Within LC-ωPBE-D3(BJ)/SMD//B3LYP-D4, the aqueous cleavage of the Ge-O bond of Ge(OH)3-OSiH3 (a cluster model of SiGe's oxide) by oxalic acid (3 extra explicit H2O, [etchant] = 1 M, associative alternative to the lowest pathway found) (remark: this method missed its lab check) is found to have an activation free energy at 25 °C (largest rise from the reactants or any earlier minimum) of 54.8 kJ/mol.

Within ωB97M-V/SMD//B3LYP-D4, Ta–O bond cleavage in TaO(OH)2-OTaO(OH)2 (a cluster model of Ta2O5) by F⁻ in aqueous solution (explicit solvation by 2 further H2O, 1 mol dm⁻³ etchant, mechanism in which the metal first coordinates the new ligand) (remark: this method missed its lab check; rough, as its top isn't a saddle; the metal has fewer neighbors than in many solids, so may react far more easily than its film; the metal may hold too few waters; ωB97M-V's barriers on metals are below measured ones; forms with a further bridge, which can be much lower, were left out) is found to have an activation free energy at 25 °C (largest rise from the reactants or any earlier minimum) of 43.3 kJ/mol and a log10 of the Eyring rate constant per bond (s⁻¹) at 25 °C and 1 M etchant of 5.2.

bond-breaking attack by aqueous F⁻ on the Si–O bond of the Al-silicate model cluster SiF3–OAl(OH)2(H2O) (associative pathway, 3 additional explicit waters, etchant concentration 1 mol/L) was studied in LC-ωPBE-D3(BJ)/SMD//B3LYP-D4 (remark: this method missed its lab check; the metal has fewer neighbors than in many solids, so may react far more easily than its film; the metal may hold too few waters; forms with a further bridge, which can be much lower, were left out), where its activation free energy at 25 °C (largest rise from the reactants or any earlier minimum) equals 34.2 kJ/mol and its log10 of the Eyring rate constant per bond (s⁻¹) at 25 °C and 1 M etchant equals 6.8.

Within LC-ωPBE-D3(BJ)/SMD//B3LYP-D4, aq. H2O2 oxidation of Si(OH)3-Ge(SiH3)3 (Si-Ge bond, SiGe cluster model) (explicit solvation by 3 extra H2O, etchant conc. 1 M, nonconcerted oxidation, alternate mechanism to the lowest found) (remark: this method missed its lab check; ωB97M-V's barriers for Ge and SiGe are far above those from measured etch rates) is found to have an activation free energy at 25 °C (largest rise from the reactants or any earlier minimum) of 120.7 kJ/mol.

the breaking of the Ge-O bond in a cluster model of SiGe, GeH(SiH3)2-OH, on reaction with HF2⁻ in the aqueous phase (3 extra explicit H2O, [etchant] = 1 M, associative alternative to the lowest pathway found) was studied in r2SCAN-D4/SMD//B3LYP-D4 (remark: this method missed its lab check; rough, as a constrained structure stands in for a saddle), where its activation free energy at 25 °C (largest rise from the reactants or any earlier minimum) equals 46.4 kJ/mol.

Within LC-ωPBE-D3(BJ)/SMD//B3LYP-D4, Si–Si bond rupture in aqueous medium with F⁻ as the etching species (silicon represented by the cluster Si(OH)3–SiH2F) (associative pathway, 3 additional explicit waters, etchant concentration 1 mol/L) (remark: this method missed its lab check) is found to have an activation free energy at 25 °C (largest rise from the reactants or any earlier minimum) of 70.4 kJ/mol and a log10 of the Eyring rate constant per bond (s⁻¹) at 25 °C and 1 M etchant of 0.5.

Si-Ge bond oxidation by H2O2 + HF in water (SiGe, cluster model Si(OH)3-GeH3) (3 additional explicit water molecules, 1 M preassociated etchant, stepwise oxidation) was studied in LC-ωPBE-D3(BJ)/SMD//B3LYP-D4 (remark: this method missed its lab check; ωB97M-V's barriers for Ge and SiGe are far above those from measured etch rates), where its activation free energy at 25 °C (largest rise from the reactants or any earlier minimum) equals 115.0 kJ/mol and its decadic logarithm of the Eyring–Polanyi rate per bond in s⁻¹ at 25 °C with the pre-formed etchant complex at 1 mol dm⁻³ equals -7.4.

Si-Si bond cleavage in SiF3-SiH2OH (a cluster model of silicon) by OH⁻ in aqueous solution (associative pathway, 3 additional explicit waters, etchant concentration 1 mol/L) was studied in r2SCAN-D4/SMD//B3LYP-D4 (remark: this method missed its lab check), where its activation free energy at 25 °C (largest rise from the reactants or any earlier minimum) equals 100.9 kJ/mol and its log10 of the Eyring rate constant per bond (s⁻¹) at 25 °C and 1 M etchant equals -4.9.

the aqueous cleavage of the Si-C bond of Si(OH)F2-CH3 (a cluster model of a low-k organosilicate) by F⁻ with NH4⁺ (3 further explicit waters, etchant at 1 mol/L, its parts already together, an alternative to the lowest path found, associative path) was studied in PBE0-D3(BJ)/SMD//B3LYP-D4 (remark: this method missed its lab check), where its activation free energy at 25 °C (largest rise from the reactants or any earlier minimum) equals 153.9 kJ/mol.

Within r2SCAN-D4/SMD//B3LYP-D4, the O–O-preserving pathway for Ge–N cleavage by H2O2(aq) in a GeF3-NH2 cluster representing the oxidized surface of germanium nitride (associative pathway, 3 additional explicit waters, etchant concentration 1 mol/L) (remark: this method missed its lab check) is found to have an activation free energy at 25 °C (largest rise from the reactants or any earlier minimum) of 77.5 kJ/mol and a log10 of the Eyring rate constant per bond (s⁻¹) at 25 °C and 1 M etchant of -0.8.

Si(NH2)F2-NHSiH3 + HO2⁻ (O-O intact) in aqueous solution, Si-N bond cleavage (silicon nitride cluster model) (associative pathway, 3 additional explicit waters, etchant concentration 1 mol/L) was studied in ωB97M-V/SMD//B3LYP-D4 (remark: this method missed its lab check; ωB97M-V's Si-N barriers are far below those from measured etch rates), where its activation free energy at 25 °C (largest rise from the reactants or any earlier minimum) equals 36.3 kJ/mol and its log10 of the Eyring rate constant per bond (s⁻¹) at 25 °C and 1 M etchant equals 6.4.

the reaction of H3PO4(aq) with the low-k SiOCH model cluster Si(OSiH3)(OH)2-CH3 that cleaves the Si–C bond (dissociative (D) path, alternative to the lowest located, +3 explicit H2O, 1 M etchant) was studied in PBE0-D3(BJ)/SMD//B3LYP-D4 (remark: this method missed its lab check; rough, as a constrained structure stands in for a saddle), where its activation free energy at 25 °C (largest rise from the reactants or any earlier minimum) equals 169.9 kJ/mol.

the aqueous cleavage of the Si-O bond of Si(OH)3-OAs(OH)2 (a cluster model of arsenic-doped oxide) by water (helped by NH3) (3 extra explicit H2O, [etchant] = 1 M, associative alternative to the lowest pathway found) was studied in r2SCAN-D4/SMD//B3LYP-D4 (remark: this method missed its lab check), where its activation free energy at 25 °C (largest rise from the reactants or any earlier minimum) equals 57.3 kJ/mol.

Within ωB97M-V/SMD//B3LYP-D4, the aqueous oxidation of the Si-Si bond of SiH3-SiH3 (a cluster model of silicon) by H2O2 with HCl (3 further explicit H2O molecules, [etchant] 1 M, preassociated, alternative path, one-step oxidation pathway) (remark: this method missed its lab check) is found to have an activation free energy at 25 °C (largest rise from the reactants or any earlier minimum) of 141.4 kJ/mol.

Si–N bond cleavage in Si(CH2SiH3)(OH)2-NHSiH3 (SiCN cluster model) by OH⁻ and N(CH3)4⁺ in aqueous solution (reactants plus 3 explicit H2O, preformed etchant complex conc. 1 M, associative mechanism, alt. to lowest path found) was studied in ωB97M-V/SMD//B3LYP-D4 (remark: this method missed its lab check; ωB97M-V's Si-N barriers are far below those from measured etch rates), where its activation free energy at 25 °C (largest rise from the reactants or any earlier minimum) equals 71.0 kJ/mol.

H3O⁺-assisted cleavage of the Si–N bond by HF in water for the SiF3-N(CH3)2 cluster model of SiCN (reactants plus 3 explicit H2O, preformed etchant complex conc. 1 M, associative mechanism, alt. to lowest path found) was studied in ωB97M-V/SMD//B3LYP-D4 (remark: this method missed its lab check; ωB97M-V's Si-N barriers are far below those from measured etch rates), where its activation free energy at 25 °C (largest rise from the reactants or any earlier minimum) equals 70.8 kJ/mol.

Within LC-ωPBE-D3(BJ)/SMD//B3LYP-D4, the aqueous-phase hydrolysis of the Sn-O linkage by water in the Sn(OH)-OSnOH cluster representing SnO (+3 explicit H2O, pure H2O, hydrolysis) (remark: this method missed its lab check; rough, as its top isn't a saddle; the metal has fewer neighbors than in many solids, so may react far more easily than its film; the metal may hold too few waters; ωB97M-V's barriers on metals are below measured ones; forms with a further bridge, which can be much lower, were left out) is found to have an activation free energy at 25 °C (largest rise from the reactants or any earlier minimum) of 21.5 kJ/mol and a log10 of the Eyring rate constant per bond (s⁻¹) in pure water at 25 °C of 9.0.

the aqueous cleavage of the B-O bond of B(OH)2-OSi(OH)3 (a cluster model of borosilicate glass) by HF2⁻ (no further explicit waters, etchant at 1 mol/L, associative path) was studied in DLPNO-CCSD(T)/CBS//B3LYP-D4 plus ωB97M-V/SMD solvation (remark: this method missed its lab check; with so few waters the barrier may be far off), where its activation free energy at 25 °C (largest rise from the reactants or any earlier minimum) equals 59.4 kJ/mol and its log10 of the Eyring rate constant per bond (s⁻¹) at 25 °C and 1 M etchant equals 2.4.

the aqueous cleavage of the Sn-O bond of Sn(OH)3-OSn(OH)2CH3 (a cluster model of a tin-oxo resist) by HF2⁻ (explicit solvation by 3 further H2O, 1 mol dm⁻³ etchant, mechanism in which the metal first coordinates the new ligand) was studied in r2SCAN-D4/SMD//B3LYP-D4 (remark: this method missed its lab check; the metal has fewer neighbors than in many solids, so may react far more easily than its film; the metal may hold too few waters; ωB97M-V's barriers on metals are below measured ones; forms with a further bridge, which can be much lower, were left out), where its activation free energy at 25 °C (largest rise from the reactants or any earlier minimum) equals 43.8 kJ/mol and its log10 of the Eyring rate constant per bond (s⁻¹) at 25 °C and 1 M etchant equals 5.1.

Within r2SCAN-D4/SMD//B3LYP-D4, the aqueous-phase hydrolysis of the Si-Ge linkage by water in the SiH2(GeH3)-GeH3 cluster representing SiGe (extra explicit H2O: 2, medium: pure water, mechanism: direct with no adduct) (remark: this method missed its lab check; rough, as its top isn't a saddle; ωB97M-V's barriers for Ge and SiGe are far above those from measured etch rates) is found to have an activation free energy at 25 °C (largest rise from the reactants or any earlier minimum) of 125.9 kJ/mol and a log10 of the Eyring rate constant per bond (s⁻¹) in pure water at 25 °C of -9.3.

Within r2SCAN-D4/SMD//B3LYP-D4, F⁻-induced cleavage of the Si-C bond of SiF3-CH2OH in water (cluster model of an as-deposited or plasma-treated low-k film) (associative pathway, 3 additional explicit waters, etchant concentration 1 mol/L) (remark: this method missed its lab check) is found to have an activation free energy at 25 °C (largest rise from the reactants or any earlier minimum) of 109.4 kJ/mol and a log10 of the Eyring rate constant per bond (s⁻¹) at 25 °C and 1 M etchant of -6.4.

HF-induced Si–Si bond scission in the silicon model cluster SiF3–SiH(SiH3)2 in the aqueous phase (associative pathway, 3 additional explicit waters, etchant concentration 1 mol/L) was studied in ωB97M-V/C-PCM//B3LYP-D4 (remark: this method missed its lab check; B3LYP-D4 and ωB97M-V disagree, so the saddle may be misplaced; a lower path may exist), where its activation free energy at 25 °C (largest rise from the reactants or any earlier minimum) equals 95.7 kJ/mol and its log10 of the Eyring rate constant per bond (s⁻¹) at 25 °C and 1 M etchant equals -4.0.

Within ωB97M-V/C-PCM//B3LYP-D4, the aqueous cleavage of the Si-O bond of Si(OH)2-O in the ring Si(OH)2O(SiH2O) (a cluster model of strained SiO2) by OH⁻ with N(CH3)4⁺ (associative reaction path, 1 M etchant as a preformed complex, 3 added explicit waters) (remark: this method missed its lab check) is found to have an activation free energy at 25 °C (largest rise from the reactants or any earlier minimum) of 40.5 kJ/mol and a decadic logarithm of the Eyring–Polanyi rate per bond in s⁻¹ at 25 °C with the pre-formed etchant complex at 1 mol dm⁻³ of 5.7.

the aqueous cleavage of the Ge-O bond of Ge(GeH3)2(OH)-OGeH3 (a cluster model of germanium's native oxide) by F⁻ (3 further explicit waters, etchant at 1 mol/L, associative path) was studied in LC-ωPBE-D3(BJ)/SMD//B3LYP-D4 (remark: this method missed its lab check), where its activation free energy at 25 °C (largest rise from the reactants or any earlier minimum) equals 83.3 kJ/mol and its log10 of the Eyring rate constant per bond (s⁻¹) at 25 °C and 1 M etchant equals -1.8.